r2SCAN meta-GGA predicts that Pr2Be2GeO7 (space group P-42_1m) (temperature: 600 K) has a lattice thermal conductivity (a) of 3.9 W/(m K), a lattice thermal conductivity (b) of 3.9 W/(m K) and a lattice thermal conductivity (c) of 4.2 W/(m K).
r2SCAN meta-GGA predicts that Zr5Al3C (space group P6_3/mcm) (remark: without LO-TO splitting) has a top optical phonon of 657 cm-1.
r2SCAN meta-GGA predicts that FeCr2SeS3 (space group Cm) (temperature: 600 K) has a cubic forces at classical thermal displacements percent of harmonic of 24, a four phonon percent of heat carrying phonons scattering of 17 and a tunnelling percent of conductivity of 15.
r2SCAN+rVV10 gives AgIn4AlSe8 (space group P-42m) a rms displacement along one axis at 0 K (Ag) of 0.057 Å, a rms displacement along one axis at 0 K (In) of 0.043 Å, a rms displacement along one axis at 0 K (Al) of 0.054 Å and a rms displacement along one axis at 0 K (Se) of 0.046 Å.